Crystal, Space group, System, Method, Remark, Result
ScZr6In, P4/mmm, "(101) surface, ending in ScZr over 2 Zr", r2SCAN meta-GGA, -, work function 3.20 eV
GeO (germanium(II) oxide), Pca2_1, gallium at the germanium position (Ga_Ge), r2SCAN+rVV10 with HSE06 band edges, further charges may be stable, unpaired electrons (charge 0) 1; unpaired electrons (charge -1) 0.00
Nb5N6, P6_3/mcm, "(0001) slab, top layer half a layer of Nb, then 3 N", r2SCAN meta-GGA, -, tensile surface stress averaged over directions -0.1 N/m
Sr2ZnS3, Pnma, Sr on Zn's site, r2SCAN with HSE06 band edges, -, emission width at 300 K (electron capture at charge +1) 0.54 eV
Cr2MoC, Cmcm, "(001) slab, top layer Cr, then MoC", r2SCAN meta-GGA, -, surface energy 3.48 J/m2
Ti3O, P312, "(10-10) slab, top layer Ti6O, then Ti6O3", r2SCAN meta-GGA, -, work function 3.15 eV
wurtzite zinc(II) selenide, -, "bromine at the selenium position (Br_Se), in the growth that favours it most", r2SCAN with HSE06 band edges, -, formation energy with Fermi level in mid gap 0.24 eV
ZrS2 (zirconium(IV) sulfide), R-3m, "(0001) slab, top layer S, then Zr, S and S, from the bulk band edges", r2SCAN+rVV10, -, electron affinity 5.46 eV
In4CuAg3Te8, P-4, "(110) slab, top layer AgCuIn2Te4, then Te, from the bulk band edges", r2SCAN+rVV10, -, ionization energy 5.10 eV
CsTa3O12Se2, P-3m1, "oxygen monovacancy (V_O), site 6i at 0.49 0.51 0.82, in the growth that favours it most", r2SCAN with HSE06 band edges, further charges may be stable, formation energy with Fermi level in mid gap 0.71 eV
AgScS2, P-3m1, "Ag on Sc's site, in the growth that favours it most", r2SCAN with HSE06 band edges, further charges may be stable, formation energy with Fermi level at valence band top (charge 0) 1.52 eV; formation energy with Fermi level at valence band top (charge -1) 1.64 eV; formation energy with Fermi level at valence band top (charge -2) 2.43 eV
RhTb7I12, R-3, "hydrogen interstitial (H_i), in the growth that favours it most", r2SCAN+rVV10 with HSE06 band edges, further charges may be stable, formation energy with Fermi level at valence band top (charge +1) 0.30 eV
Bi3InSn2Se8, C2/m, -, r2SCAN+rVV10, -, volume 28.3 Å³/atom
Ca2BiFeO6, C2/m, "(110) surface, ending in half a plane of Bi over O, from the bulk band edges", r2SCAN+U, -, ionization energy 4.51 eV
Sr3Al2P4, C2/c, "P vacancy, site 8f at 0.16 0.08 0.58, in the growth that favours it most", r2SCAN with HSE06 band edges, -, formation energy with Fermi level in mid gap 1.29 eV
alpha-Mg3Bi2, P-3m1, "(0001) surface, ending in half a plane of Mg over Bi, from the bulk band edges", HSE06 hybrid DFT, -, electron affinity 3.55 eV